First-principles data

Q: What does the study of a defect (r2SCAN, against HSE06's band edges) give for Bi_Ge in MgGeAs₂ (magnesium germanium arsenide) (I4̄2d)?
A: The formation energy of the defect with the Fermi level at mid-gap, under growth conditions that favour it is 1.26 eV.

Task: estimate the the study of a defect (r2SCAN, against HSE06's band edges) result for Oᵢ in Cu₂GeO₃ (Cc).
Answer: formation energy of the defect with the Fermi level at mid-gap, under growth conditions that favour it 0.10 eV and ΔEf of the interstitial (EF at mid-gap, μ of the pure element) -1.44 eV

Task: estimate the the study of a defect (r2SCAN, against HSE06's band edges) result for Sn_P in LaP₇ (P2₁/c).
Answer: formation energy of the defect with the Fermi level at mid-gap, under growth conditions that favour it 0.96 eV

Q: What does the study of a defect (r2SCAN, against HSE06's band edges) give for Si_P in Ca₃P₄Si₂ (P2₁/c)?
A: The formation energy of the defect with the Fermi level at mid-gap, under growth conditions that favour it is 0.95 eV.